Simulation summary

| Formula | Symmetry | Functional | Interband ε2 at 3 eV | Interband ε2 at 5 eV |
|---|---|---|---|---|
| Ba2Sr2Au | P4/mmm | DFT-r2SCAN | 4.2 | 2.5 |
| CuNiCaSi | R3m | DFT-r2SCAN | 7.5 | 5.1 |